## 8H-zinc sulphide, uniaxial strain ∥ [0001]: +1.5%, transverse dimensions constant
DFT-PBE results
average nearest-neighbor distance ⟨dNN⟩: 2.365 Å
minimum distance from S to its nearest neighbors: 2.364 Å
maximum distance from S to its first-shell neighbors: 2.380 Å

## titania(B) (C2/m, no. 12), uniaxial strain ∥ [010]: +2%, transverse dimensions constant
DFT-PBE results
average nearest-neighbor distance ⟨dNN⟩: 1.878 Å
minimum distance from Ti to its nearest neighbors: 1.781 Å
maximum distance from Ti to its first-shell neighbors: 2.160 Å

## stannite-type Cu2ZnGeTe4, uniaxial strain ∥ [001]: +3%, transverse dimensions constant
DFT-PBEsol results
average nearest-neighbor distance ⟨dNN⟩: 2.582 Å
minimum distance from Te to its nearest neighbors: 2.552 Å
maximum distance from Te to its first-shell neighbors: 2.672 Å

## Si3Ge2Sn (Imm2, no. 44), uniaxial strain ∥ [100]: -2.4%, transverse dimensions constant
DFT-PBEsol results
average nearest-neighbor distance ⟨dNN⟩: 2.413 Å
minimum distance from Si to its nearest neighbors: 2.378 Å
maximum distance from Si to its first-shell neighbors: 2.540 Å

## PdPBr (P212121, no. 19), -1.5% biaxial (100) strain at constant perpendicular cell length
DFT-PBE results
average nearest-neighbor distance ⟨dNN⟩: 2.323 Å
minimum distance from Pd to its nearest neighbors: 2.312 Å
maximum distance from Pd to its first-shell neighbors: 2.619 Å

## Co4Ag (C2, no. 5), [100]–[010] shear strain: +6.75%
DFT-PBEsol results
average nearest-neighbor distance ⟨dNN⟩: 2.391 Å
minimum distance from Co to its nearest neighbors: 2.342 Å
maximum distance from Co to its first-shell neighbors: 3.094 Å

## LaYTe6 (Amm2, no. 38), +1% biaxial (001) strain at constant perpendicular cell length
PBE+D3(BJ) results
average nearest-neighbor distance ⟨dNN⟩: 3.150 Å
minimum distance from Te to its nearest neighbors: 3.091 Å
maximum distance from Te to its first-shell neighbors: 3.383 Å

## Mo4S5Se3 (Pm, no. 6), -2.4% biaxial (001) strain at constant perpendicular cell length
PBE+D3(BJ) results
average nearest-neighbor distance ⟨dNN⟩: 2.414 Å
minimum distance from S to its nearest neighbors: 2.379 Å
maximum distance from S to its first-shell neighbors: 2.390 Å

## ScPb2TaO6 (Amm2, no. 38), +3.6% biaxial (010) strain at constant perpendicular cell length
DFT-PBEsol results
average nearest-neighbor distance ⟨dNN⟩: 2.043 Å
minimum distance from Sc to its nearest neighbors: 2.018 Å
maximum distance from Sc to its first-shell neighbors: 2.239 Å

## ZrO2 (Pbcn), +4.5% shear strain between [100] and [001]
DFT-PBEsol results
average nearest-neighbor distance ⟨dNN⟩: 2.068 Å
minimum distance from Zr to its nearest neighbors: 2.023 Å
maximum distance from Zr to its first-shell neighbors: 2.190 Å

## Hf3ZrC4 (Cmmm), +3% uniaxial strain along [100], other dimensions held
DFT-PBEsol results
average nearest-neighbor distance ⟨dNN⟩: 2.308 Å
minimum distance from Hf to its nearest neighbors: 2.300 Å
maximum distance from Hf to its first-shell neighbors: 2.346 Å

## CaMnSi (P4/nmm, no. 129), uniaxial strain ∥ [001]: +1.5%, transverse dimensions constant
DFT-PBE results
average nearest-neighbor distance ⟨dNN⟩: 2.604 Å
minimum distance from Mn to its nearest neighbors: 2.394 Å
maximum distance from Mn to its first-shell neighbors: 2.394 Å

## ZrWC (P3m1), on the lattice of TiWC
DFT-PBEsol results
average nearest-neighbor distance ⟨dNN⟩: 2.103 Å
mean distance between the zirconium site and the 3 closest atoms: 2.176 Å

## Li4NiHg2Sn (R3m, no. 160), uniaxial strain ∥ [0001]: +1.6%, transverse dimensions constant
DFT-r2SCAN results
average nearest-neighbor distance ⟨dNN⟩: 2.655 Å
minimum distance from Li to its nearest neighbors: 2.553 Å
maximum distance from Li to its first-shell neighbors: 3.383 Å

## ScGaO3 (C2/m, no. 12), lattice parameters set to LuGaO3 values
DFT-PBE results
average nearest-neighbor distance ⟨dNN⟩: 2.000 Å
mean distance between the scandium site and the 6 closest atoms: 2.191 Å

## InGa2P3 (Imm2, no. 44), +2% biaxial (001) strain at constant perpendicular cell length
DFT-PBEsol results
average nearest-neighbor distance ⟨dNN⟩: 2.412 Å
minimum distance from Ga to its nearest neighbors: 2.386 Å
maximum distance from Ga to its first-shell neighbors: 2.409 Å